Relaxed structures from a DFT study of Mn substituting for Sc at the coincidence interface of Al3Sc(111) with two sheets of graphene

They can include metastable forms and reference structures, such as a clean host or a free molecule. Learned potentials proposed many of the starting structures, and made any amorphous part.

A periodic cell (Al81MnSc26, net moment 3.6 μB), relaxed in r2SCAN+rVV10:
108
Lattice="12.2402 0 0 0 12.2402 0 0 0 12.2402" pbc="T T T"
Mn 0.001 0 0
Sc 4.1 0.001 0
Sc 8.141 0 0
Al 2.003 2.002 -0.001
Al 6.121 2.043 0
Al 10.24 2.001 0
Sc 0.001 4.1 0
Sc 4.078 4.077 0
Sc 8.164 4.077 0
Al 2.044 6.121 0
Al 6.121 6.121 0
Al 10.197 6.12 0
Sc 0.001 8.141 0.001
Sc 4.077 8.164 0
Sc 8.164 8.164 0
Al 2.002 10.24 0
Al 6.121 10.198 0
Al 10.239 10.239 0.001
Al 2 0 2
Al 6.12 0.001 2.043
Al 10.241 0 1.999
Al 0.001 2.001 2
Al 4.069 2.034 2.033
Al 8.174 2.035 2.034
Al 2.035 4.069 2.033
Al 6.121 4.081 2.04
Al 10.207 4.068 2.034
Al 0.001 6.12 2.043
Al 4.081 6.121 2.04
Al 8.16 6.12 2.04
Al 2.034 8.173 2.033
Al 6.121 8.16 2.04
Al 10.207 8.173 2.034
Al 0 10.24 2.001
Al 4.068 10.206 2.033
Al 8.173 10.207 2.034
Sc 0 0 4.099
Sc 4.077 0 4.076
Sc 8.165 0 4.076
Al 2.035 2.034 4.068
Al 6.121 2.039 4.082
Al 10.208 2.034 4.068
Sc 0.001 4.076 4.076
Sc 4.073 4.074 4.073
Sc 8.168 4.073 4.073
Al 2.039 6.12 4.081
Al 6.121 6.121 4.076
Al 10.202 6.121 4.082
Sc 0.001 8.164 4.076
Sc 4.073 8.168 4.073
Sc 8.168 8.168 4.073
Al 2.034 10.207 4.067
Al 6.121 10.202 4.082
Al 10.207 10.207 4.068
Al 2.044 0 6.121
Al 6.121 0.001 6.12
Al 10.198 0.001 6.12
Al 0 2.044 6.12
Al 4.083 2.039 6.12
Al 8.159 2.039 6.12
Al 2.04 4.081 6.12
Al 6.121 4.075 6.12
Al 10.202 4.081 6.12
Al 0.001 6.121 6.12
Al 4.077 6.121 6.12
Al 8.165 6.12 6.12
Al 2.04 8.16 6.12
Al 6.121 8.166 6.12
Al 10.202 8.16 6.12
Al 0.001 10.197 6.12
Al 4.083 10.202 6.12
Al 8.159 10.202 6.12
Sc 0.001 0.001 8.141
Sc 4.076 0.001 8.165
Sc 8.164 0.001 8.165
Al 2.034 2.034 8.173
Al 6.121 2.04 8.159
Al 10.207 2.034 8.173
Sc 0 4.077 8.165
Sc 4.073 4.073 8.168
Sc 8.168 4.074 8.168
Al 2.04 6.121 8.159
Al 6.121 6.121 8.165
Al 10.202 6.121 8.159
Sc 0 8.165 8.164
Sc 4.073 8.168 8.168
Sc 8.168 8.168 8.168
Al 2.034 10.207 8.172
Al 6.12 10.202 8.159
Al 10.207 10.207 8.172
Al 2 0.001 10.241
Al 6.121 0 10.198
Al 10.241 0.001 10.241
Al 0.001 2.001 10.24
Al 4.069 2.034 10.207
Al 8.173 2.035 10.207
Al 2.034 4.068 10.207
Al 6.12 4.081 10.201
Al 10.207 4.068 10.207
Al 0 6.121 10.197
Al 4.082 6.121 10.201
Al 8.16 6.121 10.201
Al 2.034 8.174 10.207
Al 6.12 8.16 10.201
Al 10.207 8.172 10.207
Al 0 10.24 10.24
Al 4.067 10.207 10.207
Al 8.172 10.207 10.207

A periodic cell (Al54C64MnSc17, net moment 2.3 μB), relaxed in r2SCAN+rVV10 with the first 44 atoms held:
136
Lattice="8.6554 4.9972 0 -8.6554 4.9972 0 0 0 22.6063" pbc="T T T"
C -0.731 1.244 16.466
C 2.155 1.244 16.472
C -2.894 2.493 16.453
C -0.009 2.493 16.47
C 1.433 2.492 16.475
C 4.319 2.493 16.47
C -5.058 3.741 16.466
C -2.172 3.741 16.467
C -0.73 3.742 16.472
C 2.155 3.742 16.477
C 3.598 3.743 16.466
C 6.482 3.743 16.467
C -7.221 4.992 16.475
C -4.337 4.991 16.477
C -2.893 4.991 16.479
C -0.01 4.992 16.477
C 1.433 4.992 16.479
C 4.319 4.992 16.453
C 5.761 4.992 16.453
C 8.646 4.992 16.477
C -5.058 6.242 16.475
C -2.172 6.242 16.477
C -0.73 6.241 16.475
C 2.155 6.242 16.467
C 3.598 6.241 16.453
C 6.482 6.241 16.453
C -2.894 7.49 16.472
C -0.008 7.489 16.477
C 1.434 7.49 16.472
C 4.319 7.49 16.453
C -0.73 8.739 16.479
C 2.155 8.739 16.47
Al -2.2 2.061 20.087
Al 0.738 2.064 20.078
Al -6.503 4.604 20.078
Al -0.728 4.604 20.079
Al 5.04 4.607 20.087
Al -5.081 7.057 20.078
Al -2.149 7.057 20.079
Al 0.686 7.061 20.079
Al 3.625 7.058 20.087
Sc -3.615 4.575 20.22
Sc 2.155 4.575 20.22
Sc 7.925 4.575 20.22
Al -0.734 1.253 2.309
Sc 2.151 1.255 2.306
Al -5.06 3.756 2.309
Al -2.18 3.756 2.308
Al 0.709 3.755 2.31
Al 3.589 3.754 2.308
Al 6.48 3.754 2.31
Al -3.619 6.251 2.309
Sc -0.734 6.252 2.306
Al 2.15 6.25 2.308
Sc 5.036 6.252 2.312
Al 0.705 8.752 2.308
Al -2.175 2.093 4.671
Al 0.71 2.091 4.668
Al 3.591 2.09 4.667
Al -6.507 4.592 4.669
Sc -3.621 4.587 4.681
Al -0.735 4.592 4.669
Sc 2.15 4.592 4.68
Al 5.034 4.587 4.673
Sc 7.917 4.592 4.679
Al -2.177 7.087 4.667
Al 0.704 7.089 4.666
Al 3.591 7.09 4.672
Sc -0.714 2.942 7
Sc -3.622 7.898 7
Sc 2.124 7.938 6.998
Al 0.673 0.423 7.071
Al -3.622 2.939 7.07
Al 2.159 2.961 7.069
Al -5.046 5.403 7.071
Al -2.2 5.402 7.071
Al 0.736 5.421 7.071
Al 3.582 5.421 7.069
Al 6.482 5.421 7.069
Al -0.749 7.958 7.069
Mn 5.031 6.266 9.131
Sc 2.145 1.269 9.365
Sc -0.739 6.267 9.364
Al -0.795 1.245 9.472
Al -5.022 3.728 9.471
Al -2.225 3.731 9.479
Al 0.753 3.796 9.507
Al 3.596 3.821 9.474
Al 6.465 3.824 9.481
Al -3.624 6.21 9.505
Al 2.202 6.244 9.475
Al 0.654 8.794 9.504
C 0.064 0.076 13.121
C -2.099 1.325 13.112
C 0.785 1.325 13.112
C 2.229 1.325 13.106
C -4.263 2.574 13.112
C -1.378 2.574 13.115
C 0.064 2.575 13.117
C 2.95 2.575 13.113
C 4.393 2.575 13.118
C -6.427 3.823 13.12
C -3.541 3.823 13.116
C -2.099 3.824 13.118
C 0.787 3.823 13.121
C 2.229 3.824 13.121
C 5.114 3.824 13.116
C 6.556 3.824 13.12
C -5.705 5.072 13.113
C -4.263 5.073 13.119
C -1.377 5.073 13.127
C 0.065 5.073 13.129
C 2.95 5.073 13.118
C 4.392 5.073 13.113
C 7.278 5.073 13.118
C -3.542 6.322 13.12
C -2.099 6.322 13.127
C 0.786 6.322 13.13
C 2.228 6.322 13.121
C 5.114 6.322 13.109
C -1.377 7.571 13.129
C 0.065 7.571 13.131
C 2.95 7.571 13.117
C 0.786 8.821 13.124
Al 0.732 0.432 22.518
Al -3.618 2.888 22.522
Al 2.153 2.888 22.52
Al -5.081 5.427 22.519
Al -2.153 5.428 22.519
Al 0.69 5.428 22.519
Al 3.617 5.428 22.52
Al 6.46 5.427 22.52
Al -0.734 7.885 22.52
Sc -0.732 2.916 22.582
Sc 5.038 2.916 22.582
Sc 2.153 7.914 22.581

A periodic cell (Al54C64MnSc17, net moment 2.3 μB), relaxed in r2SCAN+rVV10 with the first 44 atoms held:
136
Lattice="8.6554 4.9972 0 -8.6554 4.9972 0 0 0 22.6063" pbc="T T T"
C -0.731 1.244 16.466
C 2.155 1.244 16.472
C -2.894 2.493 16.453
C -0.009 2.493 16.47
C 1.433 2.492 16.475
C 4.319 2.493 16.47
C -5.058 3.741 16.466
C -2.172 3.741 16.467
C -0.73 3.742 16.472
C 2.155 3.742 16.477
C 3.598 3.743 16.466
C 6.482 3.743 16.467
C -7.221 4.992 16.475
C -4.337 4.991 16.477
C -2.893 4.991 16.479
C -0.01 4.992 16.477
C 1.433 4.992 16.479
C 4.319 4.992 16.453
C 5.761 4.992 16.453
C 8.646 4.992 16.477
C -5.058 6.242 16.475
C -2.172 6.242 16.477
C -0.73 6.241 16.475
C 2.155 6.242 16.467
C 3.598 6.241 16.453
C 6.482 6.241 16.453
C -2.894 7.49 16.472
C -0.008 7.489 16.477
C 1.434 7.49 16.472
C 4.319 7.49 16.453
C -0.73 8.739 16.479
C 2.155 8.739 16.47
Al -2.2 2.061 20.087
Al 0.738 2.064 20.078
Al -6.503 4.604 20.078
Al -0.728 4.604 20.079
Al 5.04 4.607 20.087
Al -5.081 7.057 20.078
Al -2.149 7.057 20.079
Al 0.686 7.061 20.079
Al 3.625 7.058 20.087
Sc -3.615 4.575 20.22
Sc 2.155 4.575 20.22
Sc 7.925 4.575 20.22
Al -0.735 1.253 2.308
Sc 2.151 1.255 2.311
Al -5.06 3.755 2.31
Al -2.18 3.756 2.309
Al 0.711 3.757 2.309
Al 3.59 3.757 2.309
Al 6.479 3.756 2.31
Al -3.619 6.251 2.309
Sc -0.734 6.253 2.307
Al 2.151 6.252 2.309
Sc 5.036 6.253 2.306
Al 0.704 8.752 2.308
Al -2.181 2.093 4.667
Al 0.706 2.094 4.672
Al 3.595 2.095 4.671
Al -6.506 4.588 4.673
Sc -3.623 4.593 4.68
Al -0.737 4.594 4.67
Sc 2.149 4.589 4.681
Al 5.035 4.593 4.669
Sc 7.921 4.593 4.68
Al -2.175 7.09 4.669
Al 0.706 7.089 4.667
Al 3.594 7.088 4.667
Sc -0.76 2.943 7
Sc 5.057 2.943 7.001
Sc 2.148 7.899 7
Al 0.697 0.425 7.07
Al 2.148 2.94 7.071
Al -3.634 2.962 7.069
Al -5.058 5.423 7.069
Al -2.212 5.422 7.073
Al 0.724 5.404 7.072
Al 3.571 5.403 7.07
Al 6.506 5.423 7.07
Al -0.726 7.96 7.071
Mn 2.146 1.271 9.132
Sc -0.74 6.268 9.366
Sc 5.031 6.269 9.364
Al -0.684 1.248 9.47
Al 0.748 3.729 9.478
Al 3.544 3.731 9.472
Al -5.076 3.826 9.476
Al -2.231 3.797 9.508
Al 6.524 3.798 9.507
Al -3.678 6.245 9.481
Al 2.147 6.211 9.503
Al 0.712 8.822 9.48
C -2.048 1.306 13.112
C 0.836 1.306 13.115
C -4.214 2.557 13.112
C -1.327 2.556 13.117
C 0.115 2.556 13.117
C 3 2.555 13.114
C -6.377 3.805 13.12
C -3.492 3.805 13.118
C -2.05 3.805 13.12
C 0.836 3.805 13.12
C 2.278 3.805 13.119
C 5.164 3.805 13.117
C -8.541 5.055 13.12
C -5.656 5.054 13.115
C -4.213 5.054 13.119
C -1.328 5.054 13.127
C 0.115 5.055 13.13
C 2.999 5.054 13.12
C 4.441 5.054 13.112
C 7.328 5.054 13.121
C -6.377 6.304 13.112
C -3.492 6.303 13.119
C -2.049 6.304 13.127
C 0.836 6.304 13.131
C 2.279 6.304 13.124
C 5.164 6.304 13.104
C -4.213 7.553 13.117
C -1.327 7.553 13.129
C 0.114 7.553 13.132
C 2.999 7.553 13.12
C -2.049 8.803 13.122
C 0.836 8.802 13.123
Al 0.733 0.432 22.519
Al -3.619 2.889 22.521
Al 2.153 2.888 22.521
Al -5.081 5.428 22.519
Al -2.153 5.429 22.519
Al 0.69 5.428 22.519
Al 3.617 5.428 22.52
Al 6.461 5.428 22.52
Al -0.732 7.885 22.521
Sc -0.732 2.917 22.582
Sc 5.038 2.916 22.582
Sc 2.153 7.914 22.582

A periodic cell (Al54C64MnSc17, net moment 2.3 μB), relaxed in r2SCAN+rVV10 with the first 44 atoms held:
136
Lattice="8.6554 4.9972 0 -8.6554 4.9972 0 0 0 22.6063" pbc="T T T"
C -0.731 1.244 16.466
C 2.155 1.244 16.472
C -2.894 2.493 16.453
C -0.009 2.493 16.47
C 1.433 2.492 16.475
C 4.319 2.493 16.47
C -5.058 3.741 16.466
C -2.172 3.741 16.467
C -0.73 3.742 16.472
C 2.155 3.742 16.477
C 3.598 3.743 16.466
C 6.482 3.743 16.467
C -7.221 4.992 16.475
C -4.337 4.991 16.477
C -2.893 4.991 16.479
C -0.01 4.992 16.477
C 1.433 4.992 16.479
C 4.319 4.992 16.453
C 5.761 4.992 16.453
C 8.646 4.992 16.477
C -5.058 6.242 16.475
C -2.172 6.242 16.477
C -0.73 6.241 16.475
C 2.155 6.242 16.467
C 3.598 6.241 16.453
C 6.482 6.241 16.453
C -2.894 7.49 16.472
C -0.008 7.489 16.477
C 1.434 7.49 16.472
C 4.319 7.49 16.453
C -0.73 8.739 16.479
C 2.155 8.739 16.47
Al -2.2 2.061 20.087
Al 0.738 2.064 20.078
Al -6.503 4.604 20.078
Al -0.728 4.604 20.079
Al 5.04 4.607 20.087
Al -5.081 7.057 20.078
Al -2.149 7.057 20.079
Al 0.686 7.061 20.079
Al 3.625 7.058 20.087
Sc -3.615 4.575 20.22
Sc 2.155 4.575 20.22
Sc 7.925 4.575 20.22
Al -0.735 1.253 2.309
Sc 2.15 1.254 2.306
Al -5.063 3.754 2.31
Al -2.182 3.753 2.308
Al 0.709 3.753 2.309
Al 3.589 3.754 2.308
Al 6.479 3.755 2.309
Al -3.621 6.249 2.308
Al 2.151 6.25 2.308
Sc -0.735 6.251 2.311
Sc 5.035 6.251 2.307
Al 0.703 8.753 2.308
Al -2.18 2.089 4.667
Al 0.707 2.088 4.667
Al 3.588 2.091 4.666
Al -6.507 4.591 4.668
Sc -3.621 4.591 4.68
Al -0.737 4.586 4.673
Sc 2.146 4.591 4.679
Al 5.032 4.591 4.669
Sc 7.918 4.586 4.68
Al -2.181 7.088 4.671
Al 0.709 7.089 4.67
Al 3.594 7.087 4.668
Sc -0.739 2.899 7
Sc 5.008 2.939 6.999
Sc 2.17 7.937 6.999
Al 0.683 0.402 7.07
Al -3.612 2.959 7.069
Al 2.135 2.959 7.069
Al -5.036 5.419 7.07
Al -2.19 5.419 7.069
Al 0.71 5.42 7.068
Al 3.557 5.418 7.071
Al 6.492 5.401 7.07
Al -0.738 7.934 7.07
Mn -0.742 6.263 9.131
Sc 2.144 1.267 9.364
Sc 5.028 6.264 9.365
Al -0.741 1.209 9.501
Al -5.02 3.792 9.505
Al -2.174 3.821 9.475
Al 0.694 3.822 9.482
Al 3.537 3.793 9.507
Al -3.572 6.242 9.477
Al 2.091 6.242 9.471
Al -2.138 8.724 9.47
Al 0.657 8.723 9.475
C -0.884 1.103 13.122
C 0.558 1.103 13.128
C -3.047 2.353 13.108
C -1.605 2.352 13.116
C 1.28 2.352 13.125
C 2.722 2.352 13.122
C -5.212 3.601 13.12
C -3.77 3.602 13.116
C -0.884 3.601 13.115
C 0.558 3.602 13.117
C 3.444 3.602 13.116
C 4.886 3.601 13.114
C 5.608 4.85 13.11
C -7.376 4.851 13.131
C -5.934 4.851 13.127
C -3.048 4.851 13.116
C -1.606 4.851 13.112
C 1.28 4.851 13.116
C 2.722 4.851 13.116
C 7.05 4.851 13.12
C -5.212 6.1 13.124
C -3.769 6.1 13.117
C -0.884 6.1 13.11
C 0.558 6.1 13.113
C 3.442 6.1 13.11
C 4.886 6.1 13.101
C -3.048 7.349 13.114
C -1.605 7.349 13.113
C 1.28 7.349 13.117
C 2.722 7.349 13.117
C -0.884 8.598 13.119
C 0.558 8.599 13.122
Al 0.732 0.43 22.519
Al -3.618 2.888 22.521
Al 2.151 2.888 22.52
Al -5.081 5.427 22.519
Al -2.153 5.428 22.519
Al 0.689 5.427 22.519
Al 3.616 5.428 22.519
Al 6.46 5.426 22.52
Al -0.733 7.884 22.521
Sc -0.732 2.916 22.581
Sc 5.038 2.916 22.582
Sc 2.152 7.913 22.581

A periodic cell (Al54C64MnSc17, net moment 2.9 μB), relaxed in r2SCAN+rVV10 with the first 44 atoms held:
136
Lattice="8.6554 4.9972 0 -8.6554 4.9972 0 0 0 22.6063" pbc="T T T"
C -0.731 1.244 16.466
C 2.155 1.244 16.472
C -2.894 2.493 16.453
C -0.009 2.493 16.47
C 1.433 2.492 16.475
C 4.319 2.493 16.47
C -5.058 3.741 16.466
C -2.172 3.741 16.467
C -0.73 3.742 16.472
C 2.155 3.742 16.477
C 3.598 3.743 16.466
C 6.482 3.743 16.467
C -7.221 4.992 16.475
C -4.337 4.991 16.477
C -2.893 4.991 16.479
C -0.01 4.992 16.477
C 1.433 4.992 16.479
C 4.319 4.992 16.453
C 5.761 4.992 16.453
C 8.646 4.992 16.477
C -5.058 6.242 16.475
C -2.172 6.242 16.477
C -0.73 6.241 16.475
C 2.155 6.242 16.467
C 3.598 6.241 16.453
C 6.482 6.241 16.453
C -2.894 7.49 16.472
C -0.008 7.489 16.477
C 1.434 7.49 16.472
C 4.319 7.49 16.453
C -0.73 8.739 16.479
C 2.155 8.739 16.47
Al -2.2 2.061 20.087
Al 0.738 2.064 20.078
Al -6.503 4.604 20.078
Al -0.728 4.604 20.079
Al 5.04 4.607 20.087
Al -5.081 7.057 20.078
Al -2.149 7.057 20.079
Al 0.686 7.061 20.079
Al 3.625 7.058 20.087
Sc -3.615 4.575 20.22
Sc 2.155 4.575 20.22
Sc 7.925 4.575 20.22
Al -0.735 1.255 2.31
Sc 2.15 1.252 2.311
Al -5.067 3.752 2.324
Al -2.182 3.755 2.31
Al 0.708 3.755 2.311
Al 3.588 3.756 2.309
Al 6.478 3.754 2.311
Al -3.621 6.251 2.31
Sc -0.734 6.254 2.311
Al 2.149 6.256 2.322
Sc 5.033 6.253 2.312
Al 0.709 8.749 2.322
Al -2.194 2.092 4.681
Al 0.713 2.079 4.683
Al 3.584 2.079 4.682
Al -6.508 4.564 4.702
Sc -3.604 4.601 4.666
Al -0.73 4.601 4.682
Sc 2.147 4.569 4.666
Al 5.024 4.602 4.683
Sc 7.898 4.602 4.665
Al -2.165 7.089 4.682
Al 0.727 7.102 4.7
Al 3.569 7.101 4.7
Mn 2.146 7.921 6.875
Sc -0.741 2.929 7
Sc 5.032 2.928 6.999
Al -3.685 2.944 7.056
Al 2.145 2.968 7.064
Al -7.934 5.367 7.058
Al -5.087 5.369 7.058
Al -2.217 5.406 7.064
Al 6.506 5.406 7.063
Al 0.743 5.469 7.058
Al 3.547 5.469 7.057
Al -0.679 7.941 7.056
Sc 2.143 1.301 9.386
Al -5.115 3.738 9.404
Sc -0.772 6.247 9.384
Sc 5.057 6.248 9.385
Al 2.143 6.314 9.409
Al 0.746 8.736 9.41
Al -0.727 1.23 9.459
Al -2.226 3.773 9.467
Al 0.727 3.796 9.463
Al 3.557 3.797 9.459
Al 6.511 3.771 9.468
Al -3.642 6.228 9.469
C -2.082 1.288 13.1
C 0.801 1.288 13.1
C -4.248 2.539 13.097
C -1.361 2.538 13.109
C 0.08 2.538 13.11
C 2.967 2.539 13.101
C -6.411 3.786 13.108
C -3.525 3.787 13.107
C -2.083 3.787 13.113
C 0.802 3.787 13.117
C 2.244 3.787 13.113
C 5.13 3.786 13.109
C -8.575 5.035 13.111
C -5.689 5.035 13.099
C -4.247 5.036 13.108
C -1.362 5.036 13.121
C 0.081 5.036 13.124
C 2.965 5.036 13.111
C 4.407 5.035 13.099
C 7.294 5.035 13.112
C -6.411 6.285 13.092
C -3.526 6.285 13.113
C -2.083 6.285 13.121
C 0.802 6.285 13.123
C 2.244 6.285 13.115
C 5.13 6.285 13.089
C -4.246 7.535 13.11
C -1.362 7.535 13.122
C 0.081 7.535 13.123
C 2.965 7.534 13.107
C -2.083 8.784 13.116
C 0.802 8.784 13.115
Al 0.734 0.432 22.52
Al -3.619 2.887 22.522
Al 2.152 2.888 22.52
Al -5.083 5.428 22.52
Al -2.154 5.428 22.519
Al 0.687 5.429 22.52
Al 3.617 5.429 22.521
Al 6.459 5.427 22.52
Al -0.733 7.883 22.521
Sc -0.733 2.916 22.588
Sc 5.037 2.916 22.588
Sc 2.151 7.914 22.596

A periodic cell (Al54C64MnSc17, net moment 2.3 μB), relaxed in r2SCAN+rVV10 with the first 44 atoms held:
136
Lattice="8.6554 4.9972 0 -8.6554 4.9972 0 0 0 22.6063" pbc="T T T"
C -0.731 1.244 16.466
C 2.155 1.244 16.472
C -2.894 2.493 16.453
C -0.009 2.493 16.47
C 1.433 2.492 16.475
C 4.319 2.493 16.47
C -5.058 3.741 16.466
C -2.172 3.741 16.467
C -0.73 3.742 16.472
C 2.155 3.742 16.477
C 3.598 3.743 16.466
C 6.482 3.743 16.467
C -7.221 4.992 16.475
C -4.337 4.991 16.477
C -2.893 4.991 16.479
C -0.01 4.992 16.477
C 1.433 4.992 16.479
C 4.319 4.992 16.453
C 5.761 4.992 16.453
C 8.646 4.992 16.477
C -5.058 6.242 16.475
C -2.172 6.242 16.477
C -0.73 6.241 16.475
C 2.155 6.242 16.467
C 3.598 6.241 16.453
C 6.482 6.241 16.453
C -2.894 7.49 16.472
C -0.008 7.489 16.477
C 1.434 7.49 16.472
C 4.319 7.49 16.453
C -0.73 8.739 16.479
C 2.155 8.739 16.47
Al -2.2 2.061 20.087
Al 0.738 2.064 20.078
Al -6.503 4.604 20.078
Al -0.728 4.604 20.079
Al 5.04 4.607 20.087
Al -5.081 7.057 20.078
Al -2.149 7.057 20.079
Al 0.686 7.061 20.079
Al 3.625 7.058 20.087
Sc -3.615 4.575 20.22
Sc 2.155 4.575 20.22
Sc 7.925 4.575 20.22
Al -0.734 1.253 2.309
Sc 2.15 1.254 2.306
Al -5.061 3.755 2.309
Al -2.181 3.756 2.308
Al 0.708 3.755 2.31
Al 3.589 3.754 2.308
Al 6.479 3.753 2.31
Al 2.149 6.25 2.308
Al -3.62 6.25 2.309
Sc -0.735 6.252 2.306
Sc 5.035 6.251 2.312
Al 0.704 8.752 2.308
Al -2.176 2.093 4.671
Al 0.709 2.091 4.668
Al 3.59 2.09 4.667
Al -6.508 4.592 4.669
Sc -3.623 4.587 4.681
Al -0.736 4.591 4.668
Sc 2.15 4.591 4.68
Al 5.033 4.586 4.673
Sc 7.916 4.591 4.679
Al -2.178 7.086 4.667
Al 0.703 7.088 4.666
Al 3.59 7.089 4.672
Sc -0.715 2.941 7
Sc -3.624 7.897 7.001
Sc 2.123 7.938 6.999
Al 0.672 0.422 7.072
Al -3.623 2.938 7.07
Al 2.158 2.96 7.071
Al -5.048 5.402 7.072
Al -2.201 5.401 7.07
Al 0.734 5.42 7.07
Al 3.581 5.42 7.07
Al 6.481 5.421 7.069
Al -0.75 7.957 7.069
Mn 5.029 6.265 9.131
Sc 2.143 1.268 9.366
Sc -0.741 6.266 9.364
Al -0.796 1.245 9.477
Al -5.024 3.727 9.477
Al -2.226 3.731 9.471
Al 0.75 3.795 9.508
Al 3.595 3.819 9.483
Al 6.464 3.824 9.475
Al -3.626 6.209 9.505
Al 2.201 6.243 9.47
Al 0.651 8.791 9.502
C -0.865 1.129 13.121
C 0.578 1.129 13.13
C -3.029 2.378 13.112
C -1.586 2.379 13.116
C 1.299 2.378 13.126
C 2.741 2.379 13.124
C -5.192 3.628 13.119
C -3.75 3.628 13.116
C -0.865 3.628 13.118
C 0.577 3.628 13.119
C 3.463 3.628 13.117
C 4.905 3.628 13.114
C -7.356 4.878 13.131
C -5.914 4.878 13.128
C -3.029 4.877 13.118
C -1.587 4.877 13.113
C 1.3 4.877 13.118
C 2.741 4.878 13.116
C 5.627 4.878 13.112
C 7.069 4.878 13.119
C -5.193 6.126 13.125
C -3.75 6.127 13.118
C -0.865 6.126 13.106
C 0.579 6.127 13.112
C 3.463 6.126 13.111
C 4.905 6.127 13.108
C -3.029 7.376 13.116
C -1.587 7.377 13.112
C 1.299 7.376 13.12
C 2.742 7.376 13.116
C -0.865 8.626 13.122
C 0.577 8.625 13.125
Al 0.731 0.432 22.518
Al -3.618 2.888 22.522
Al 2.153 2.888 22.52
Al -5.081 5.427 22.519
Al -2.153 5.428 22.519
Al 0.69 5.428 22.519
Al 3.617 5.428 22.52
Al 6.46 5.427 22.52
Al -0.734 7.885 22.52
Sc -0.732 2.916 22.582
Sc 5.038 2.916 22.582
Sc 2.152 7.914 22.581

A periodic cell (Al54C64Sc18), relaxed in r2SCAN+rVV10 with the first 44 atoms held:
136
Lattice="8.6554 4.9972 0 -8.6554 4.9972 0 0 0 22.6063" pbc="T T T"
C -0.731 1.244 16.466
C 2.155 1.244 16.472
C -2.894 2.493 16.453
C -0.009 2.493 16.47
C 1.433 2.492 16.475
C 4.319 2.493 16.47
C -5.058 3.741 16.466
C -2.172 3.741 16.467
C -0.73 3.742 16.472
C 2.155 3.742 16.477
C 3.598 3.743 16.466
C 6.482 3.743 16.467
C -7.221 4.992 16.475
C -4.337 4.991 16.477
C -2.893 4.991 16.479
C -0.01 4.992 16.477
C 1.433 4.992 16.479
C 4.319 4.992 16.453
C 5.761 4.992 16.453
C 8.646 4.992 16.477
C -5.058 6.242 16.475
C -2.172 6.242 16.477
C -0.73 6.241 16.475
C 2.155 6.242 16.467
C 3.598 6.241 16.453
C 6.482 6.241 16.453
C -2.894 7.49 16.472
C -0.008 7.489 16.477
C 1.434 7.49 16.472
C 4.319 7.49 16.453
C -0.73 8.739 16.479
C 2.155 8.739 16.47
Al -2.2 2.061 20.087
Al 0.738 2.064 20.078
Al -6.503 4.604 20.078
Al -0.728 4.604 20.079
Al 5.04 4.607 20.087
Al -5.081 7.057 20.078
Al -2.149 7.057 20.079
Al 0.686 7.061 20.079
Al 3.625 7.058 20.087
Sc -3.615 4.575 20.22
Sc 2.155 4.575 20.22
Sc 7.925 4.575 20.22
Al -0.735 1.254 2.307
Sc 2.15 1.254 2.302
Al -5.062 3.753 2.308
Al -2.18 3.754 2.307
Al 0.709 3.754 2.308
Al 3.59 3.754 2.307
Al 6.478 3.753 2.308
Al -3.62 6.251 2.307
Sc -0.735 6.251 2.301
Al 2.15 6.251 2.307
Sc 5.036 6.251 2.302
Al 0.705 8.752 2.306
Al -2.18 2.091 4.666
Al 0.708 2.09 4.668
Al 3.59 2.091 4.667
Al -6.507 4.59 4.668
Sc -3.622 4.59 4.673
Al -0.737 4.59 4.667
Sc 2.148 4.59 4.673
Al 5.034 4.59 4.668
Sc 7.918 4.59 4.673
Al -2.177 7.087 4.668
Al 0.705 7.088 4.666
Al 3.594 7.087 4.668
Sc -0.739 2.928 7.001
Sc 5.031 2.928 7.001
Sc 2.146 7.926 7.001
Al 0.681 0.416 7.063
Al -3.624 2.957 7.062
Al 2.146 2.957 7.062
Al -5.046 5.414 7.064
Al -2.204 5.413 7.063
Al 0.724 5.414 7.063
Al 3.567 5.413 7.063
Al 6.494 5.415 7.063
Al -0.739 7.954 7.062
Sc 2.143 1.269 9.36
Sc -0.742 6.266 9.36
Sc 5.029 6.266 9.36
Al -0.741 1.24 9.502
Al -5.043 3.781 9.502
Al -2.21 3.782 9.494
Al 0.727 3.781 9.503
Al 3.561 3.782 9.503
Al 6.498 3.782 9.495
Al -3.626 6.237 9.504
Al 2.144 6.237 9.495
Al 0.675 8.778 9.501
C -0.794 1.204 13.132
C 0.648 1.204 13.141
C -2.958 2.454 13.116
C -1.515 2.453 13.125
C 1.37 2.453 13.14
C 2.812 2.453 13.138
C -5.122 3.703 13.131
C -3.68 3.703 13.126
C -0.794 3.702 13.126
C 0.648 3.703 13.131
C 3.533 3.702 13.13
C 4.975 3.702 13.124
C -7.286 4.952 13.142
C -5.844 4.952 13.14
C -2.959 4.952 13.127
C -1.517 4.951 13.118
C 1.37 4.951 13.127
C 2.811 4.952 13.126
C 5.698 4.951 13.116
C 7.14 4.952 13.128
C -5.122 6.201 13.139
C -3.68 6.201 13.13
C -0.794 6.201 13.111
C 0.649 6.201 13.119
C 3.532 6.201 13.116
C 4.976 6.201 13.107
C -2.959 7.45 13.125
C -1.516 7.452 13.118
C 1.37 7.451 13.127
C 2.811 7.451 13.125
C -0.794 8.7 13.129
C 0.648 8.7 13.134
Al 0.732 0.431 22.517
Al -3.618 2.888 22.519
Al 2.152 2.887 22.518
Al -5.081 5.427 22.517
Al -2.153 5.428 22.517
Al 0.689 5.427 22.517
Al 3.617 5.428 22.518
Al 6.46 5.427 22.518
Al -0.733 7.884 22.518
Sc -0.732 2.916 22.58
Sc 5.037 2.916 22.58
Sc 2.152 7.913 22.579
